Computed values

binary-encounter-Bethe (BEB) theory on Hartree-Fock orbitals with an ωB97M-V threshold predicts that gaseous TaClBr (name: bromochlorotantalum) (remark: not checked against measurements; Hartree-Fock's electronic state may differ from DFT's; a ground state's spin is unsure) has a total electron-impact ionization cross section at 8 eV of 0.000511 Å², a total electron-impact ionization cross section at 10 eV of 0.680 Å², a total electron-impact ionization cross section at 12 eV of 1.37 Å², a total electron-impact ionization cross section at 15 eV of 3.42 Å², a total electron-impact ionization cross section at 20 eV of 6.67 Å² and a total electron-impact ionization cross section at 30 eV of 10.3 Å².
binary-encounter-Bethe (BEB) theory on Hartree-Fock orbitals with an ωB97M-V threshold gives gaseous HfEt(NMe2) (name: (dimethylamido)(ethyl)hafnium) (remark: not checked against measurements; Hartree-Fock's electronic state may differ from DFT's; the spin-orbit correction may lower a closed shell slightly too much) a total electron-impact ionization cross section at 8 eV of 1.02 Å², a total electron-impact ionization cross section at 10 eV of 2.12 Å², a total electron-impact ionization cross section at 12 eV of 3.43 Å², a total electron-impact ionization cross section at 15 eV of 5.43 Å², a total electron-impact ionization cross section at 20 eV of 9.38 Å² and a total electron-impact ionization cross section at 30 eV of 14.7 Å².
binary-encounter-Bethe (BEB) theory on Hartree-Fock orbitals with an ωB97M-V threshold gives gaseous Sn(dmamp) (name: (1-dimethylamino-2-methyl-2-propoxo)tin) (remark: not checked against measurements) a total electron-impact ionization cross section at 8 eV of 1.22 Å², a total electron-impact ionization cross section at 10 eV of 2.05 Å², a total electron-impact ionization cross section at 12 eV of 3.03 Å², a total electron-impact ionization cross section at 15 eV of 4.94 Å², a total electron-impact ionization cross section at 20 eV of 9.49 Å² and a total electron-impact ionization cross section at 30 eV of 16.4 Å².
binary-encounter-Bethe (BEB) theory on Hartree-Fock orbitals with an ωB97M-V threshold predicts that gaseous IrCp(PMe3) (name: (cyclopentadienyl)(trimethylphosphine)iridium) (remark: not checked against measurements; Hartree-Fock's electronic state may differ from DFT's) has a total electron-impact ionization cross section at 8 eV of 0.645 Å², a total electron-impact ionization cross section at 10 eV of 1.79 Å², a total electron-impact ionization cross section at 12 eV of 3.49 Å², a total electron-impact ionization cross section at 15 eV of 6.40 Å², a total electron-impact ionization cross section at 20 eV of 12.7 Å² and a total electron-impact ionization cross section at 30 eV of 21.7 Å².
binary-encounter-Bethe (BEB) theory on Hartree-Fock orbitals with an ωB97M-V threshold gives gaseous Mo(CO)(PMe3) (name: carbonyl(trimethylphosphine)molybdenum) (remark: not checked against measurements; Hartree-Fock's electronic state may differ from DFT's) a total electron-impact ionization cross section at 8 eV of 0.673 Å², a total electron-impact ionization cross section at 10 eV of 1.79 Å², a total electron-impact ionization cross section at 12 eV of 3.04 Å², a total electron-impact ionization cross section at 15 eV of 5.22 Å², a total electron-impact ionization cross section at 20 eV of 9.81 Å² and a total electron-impact ionization cross section at 30 eV of 16.2 Å².
binary-encounter-Bethe (BEB) theory on Hartree-Fock orbitals with an ωB97M-V threshold predicts that gaseous Ni(CO)3(thf) (name: tricarbonyl(tetrahydrofuran)nickel) (remark: not checked against measurements; its ionization threshold is unsure; Hartree-Fock's electronic state may differ from DFT's) has a total electron-impact ionization cross section at 8 eV of 0.0565 Å², a total electron-impact ionization cross section at 10 eV of 0.247 Å², a total electron-impact ionization cross section at 12 eV of 0.586 Å², a total electron-impact ionization cross section at 15 eV of 1.57 Å², a total electron-impact ionization cross section at 20 eV of 4.81 Å² and a total electron-impact ionization cross section at 30 eV of 11.5 Å².
binary-encounter-Bethe (BEB) theory on Hartree-Fock orbitals with an ωB97M-V threshold gives gaseous Hf(NH2)(NMe2)2 (name: amidobis(dimethylamido)hafnium) (remark: not checked against measurements; Hartree-Fock's electronic state may differ from DFT's) a total electron-impact ionization cross section at 8 eV of 0.816 Å², a total electron-impact ionization cross section at 10 eV of 1.57 Å², a total electron-impact ionization cross section at 12 eV of 2.73 Å², a total electron-impact ionization cross section at 15 eV of 4.85 Å², a total electron-impact ionization cross section at 20 eV of 9.49 Å² and a total electron-impact ionization cross section at 30 eV of 16.3 Å².
binary-encounter-Bethe (BEB) theory on Hartree-Fock orbitals with an ωB97M-V threshold predicts that gaseous FeCp(CO) (name: carbonyl(cyclopentadienyl)iron) (remark: not checked against measurements; Hartree-Fock's electronic state may differ from DFT's) has a total electron-impact ionization cross section at 8 eV of 0.0599 Å², a total electron-impact ionization cross section at 10 eV of 0.518 Å², a total electron-impact ionization cross section at 12 eV of 1.34 Å², a total electron-impact ionization cross section at 15 eV of 2.50 Å², a total electron-impact ionization cross section at 20 eV of 5.38 Å² and a total electron-impact ionization cross section at 30 eV of 10.2 Å².
binary-encounter-Bethe (BEB) theory on Hartree-Fock orbitals with an ωB97M-V threshold predicts that gaseous SiH2(OSiMe3) (name: dihydrido(trimethylsiloxo)silicon) (remark: not checked against measurements) has a total electron-impact ionization cross section at 8 eV of 0.0394 Å², a total electron-impact ionization cross section at 10 eV of 0.373 Å², a total electron-impact ionization cross section at 12 eV of 0.730 Å², a total electron-impact ionization cross section at 15 eV of 1.97 Å², a total electron-impact ionization cross section at 20 eV of 5.77 Å² and a total electron-impact ionization cross section at 30 eV of 11.3 Å².
binary-encounter-Bethe (BEB) theory on Hartree-Fock orbitals with an ωB97M-V threshold predicts that gaseous La(tBu)Cl2 (name: (tert-butyl)dichlorolanthanum) (remark: not checked against measurements; Hartree-Fock's electronic state may differ from DFT's) has a total electron-impact ionization cross section at 8 eV of 0.0550 Å², a total electron-impact ionization cross section at 10 eV of 0.556 Å², a total electron-impact ionization cross section at 12 eV of 1.18 Å², a total electron-impact ionization cross section at 15 eV of 3.87 Å², a total electron-impact ionization cross section at 20 eV of 8.91 Å² and a total electron-impact ionization cross section at 30 eV of 15.6 Å².
binary-encounter-Bethe (BEB) theory on Hartree-Fock orbitals with an ωB97M-V threshold predicts that gaseous Nb(OEt) (name: ethoxoniobium) (remark: not checked against measurements; Hartree-Fock's electronic state may differ from DFT's) has a total electron-impact ionization cross section at 8 eV of 0.531 Å², a total electron-impact ionization cross section at 10 eV of 1.41 Å², a total electron-impact ionization cross section at 12 eV of 2.33 Å², a total electron-impact ionization cross section at 15 eV of 3.86 Å², a total electron-impact ionization cross section at 20 eV of 6.46 Å² and a total electron-impact ionization cross section at 30 eV of 9.86 Å².
binary-encounter-Bethe (BEB) theory on Hartree-Fock orbitals with an ωB97M-V threshold gives gaseous Ru(PhEt)(dmbd) (name: (2,3-dimethylbutadiene)(ethylbenzene)ruthenium) (remark: not checked against measurements; Hartree-Fock's electronic state may differ from DFT's) a total electron-impact ionization cross section at 8 eV of 0.428 Å², a total electron-impact ionization cross section at 10 eV of 1.49 Å², a total electron-impact ionization cross section at 12 eV of 3.29 Å², a total electron-impact ionization cross section at 15 eV of 6.86 Å², a total electron-impact ionization cross section at 20 eV of 14.8 Å² and a total electron-impact ionization cross section at 30 eV of 26.6 Å².